First-principles data

We ran r²SCAN+rVV10 on an isolated Co adatom on Ru(0001) under 3% biaxial compressive strain and found that its adatom–Ru bond length (shortest) at the lowest-barrier diffusion transition state is 2.39 Å, its adatom height at the transition state of the easiest hop, relative to the clean surface's outermost atom is 1.96 Å, its Bader charge at the transition state of the lowest-barrier hop is 0.27 e and its abs(μ_spin) on the adatom (Hirshfeld, easiest-hop saddle) is 2.18 μB.